orthorhombic ordered YSc0.5Ga0.5N2 in #47
functional: vdW-DF3-opt2
E_f: -1.40 eV per atom

trigonal MoTi5C3N3 in #156
functional: r2SCAN meta-GGA
volume: 9.9 Å^3/atom

LiCd2AlSe4 in I-42m
functional: DFT (PBEsol)
volume: 25.4 Å^3/atom

tetragonal Al3CuRu2 in #123
functional: DFT (PBEsol)
remark: without LO-TO splitting
maximum zone-center phonon frequency (no LO-TO splitting): 377 1/cm

CeNI in P4/nmm
functional: rVV10
volume: 25.1 Å^3/atom

tetragonal Mo4W2TaAg in #123
functional: r2SCAN meta-GGA
near-Fermi-level density of states (DOS, window half-width ≈ 0.2 eV): 0.654 states/eV per atom

triclinic ZrNa2Cs2S3Se in #1
functional: DFT (PBEsol)
E_f: -1.33 eV per atom

rhombohedral ordered In0.8Al0.2P0.2Sb0.8 in #160
functional: PET-MAD-S 1.6 (machine-learned potential)
wavenumber of the lowest-lying optical phonon at the Brillouin zone centre (negative if imaginary): 27.49 1/cm

Sc2S2BrI in Pmm2
functional: rVV10
wavenumber of the lowest-lying optical phonon at the Brillouin zone centre (negative if imaginary): 58.60 1/cm

layered MnLiO2
functional: r2SCAN meta-GGA
remark: not the ground state
net magnetization: 1.00 μB per atom

A15 Nb3Ge, ε_[001] = +1.5%, uniaxial
functional: WC
remark: doubtful
strain energy: 0.679 meV/atom

monoclinic BiSbNb2O8 in #8
functional: r2SCAN meta-GGA
highest zone-center phonon frequency of the computed cell: 901.0 1/cm

Si3GeS4Se4 in P1
functional: r2SCAN meta-GGA
remark: doubtful
hole effective mass m_h* harmonically averaged over directions: 1.002 m₀

Hf4PtPd in P4/mmm, +1.2% uniaxial strain along [001]
functional: r2SCAN meta-GGA
a: 3.275 Å
cell parameter along the c axis: 10.82 Å
volumetric mass density: 14.53 g/cc
average distance from each atom to its closest neighbor: 2.875 Å
minimum first-shell distance around Pd: 2.884 Å
longest Pd bond length in the first coordination shell: 2.884 Å

MgGeSb2O8 in C2/m
functional: DFT (PBEsol)
remark: doubtful
static dielectric constant ε_0: 13.9

AsTe in I4/mmm
functional: HSE06 hybrid DFT
volume: 26.9 Å^3/atom

HfZrGa in P4/nmm
functional: HSE06 hybrid DFT
near-Fermi-level density of states (DOS, window half-width ≈ 0.2 eV): 0.663 states/eV per atom

Sr2PdPtO6 in P312
functional: r²SCAN+D3(BJ)
E_f: -1.68 eV per atom

Cu2ZnGeS2Te2 in Fmm2, at 4 GPa
functional: HSE06 hybrid DFT
calculated lowest direct band-gap energy E_dir: 0.613 eV

rhombohedral ordered Mg0.4Zn0.6O in #160
functional: DFT-LDA
volume: 11.6 Å^3/atom

BaTiP2O8 in P-3m1
functional: BEEF-vdW
volume: 14.6 Å^3/atom

tetragonal TiMgCs2Te4 in #121
functional: TPSS
volume: 39.3 Å^3/atom

AgF2 in P21/c
functional: AM05
near-Fermi-level density of states (DOS, window half-width ≈ 0.2 eV): 0.445 states/eV per atom

In8P7As in P3m1
functional: DFT (PBEsol)
conduction-band effective mass: 0.04 m₀

monoclinic ZnAg6 in #12
functional: HSE06 hybrid DFT
E_f: -0.02 eV per atom

rhombohedral InY2Se in #166
functional: BLYP
remark: doubtful: it includes the strain energy of another functional's geometry
E_f: -1.16 eV per atom

tetragonal Ru2GaV in #123
functional: r²SCAN+SOC
near-Fermi-level density of states (DOS, window half-width ≈ 0.2 eV): 0.375 states/eV per atom

cubic GaZr3 in #223
functional: DFT (PBEsol)
E_f: -0.34 eV per atom

CuAuIn2Te4 in I-4
functional: PBEsol+U
calculated bandgap: 0.00 eV

trigonal PtSnZr2S8 in #156
functional: rVV10
remark: doubtful: two programs disagree under rVV10
hole effective mass m_h* harmonically averaged over directions: 1.733 m₀

tetragonal CdRb2GeS4 in #82
functional: AM05
hole effective mass m_h* harmonically averaged over directions: 1.134 m₀

hexagonal Hf2SiO in #194, biaxially strained by +1.5% in the (0001) plane
functional: WC
remark: doubtful
near-Fermi-level density of states (DOS, window half-width ≈ 0.2 eV): 0.322 states/eV per atom